LDA predicts that the (11-20) surface of rhombohedral Al2PAs (#160) (film thickness 9.9 Å) has an electron affinity χ of 4.88 eV.
As measured, CdS (P63mc) has an electron affinity of 4.5 eV (n-type). LDA gives the (001) surface of B1 cadmium sulphide (film thickness 10.8 Å) an electron affinity χ of 5.17 eV.
In the lab, TiO2 (phase not stated) shows an electron affinity of 3.9 eV. HSE06 gives the (001) surface of titania-II (#60) (film thickness 7.3 Å) an electron affinity χ of 4.05 eV.
PBE+D3(BJ) gives a 2D sheet of monoclinic WMoS2Se2 (#8) (1 ML) an electron affinity χ of 3.87 eV.
LDA gives a 2D sheet of trigonal InGaSSe (#156) (2L) (remark: doubtful) an electron affinity χ of 5.21 eV.
PBEsol gives the (010) surface of GaAlSb2 (Pmc21) (7.5 Å film) an electron affinity χ of 4.08 eV.
PBEsol predicts that the (11-20) surface of NaScSTe (R3m) (6.0 Å film) has an electron affinity χ of 3.54 eV.
PBE gives a thin film exposing the (11-20) face of LGSe (film thickness ~8 Å, plane indexed on the ordered lattice, S replacing the outermost Se atoms) an electron affinity χ of 4.35 eV.
PBEsol gives the (11-20) surface of AlBN2 (P3m1) (7.1 Å film) an electron affinity χ of 2.54 eV.
PW91 gives the (001) surface of karrooite (magnesium dititanate) (film thickness 15.0 Å) an electron affinity χ of 3.88 eV.
r2SCAN+D3(BJ)-ATM predicts that the (110) surface of K2NaAlF6 (Fm-3m) (11.5 Å film) has an electron affinity χ of 1.45 eV.
HSE06 gives the (11-20) surface of InGa2SbAs2 (P3m1) (8.6 Å film) an electron affinity χ of 3.73 eV.
MS2 predicts that the (11-20) surface of trigonal Cd2HgS2Se (#156) (film thickness 4.3 Å) has an electron affinity χ of 4.03 eV.
PBE0@PBE predicts that the (100) surface of monoclinic InAlO3 (#12) (film thickness 6.3 Å) has an electron affinity χ of 3.40 eV.
PBEsol gives the (11-20) surface of rhombohedral Al5AsSb4 (#160) (film thickness 8.6 Å) an electron affinity χ of 4.27 eV.
HSE06@PBE predicts that the (001) surface of scheelite strontium tungstate (film thickness 5.9 Å) has an electron affinity χ of 1.92 eV.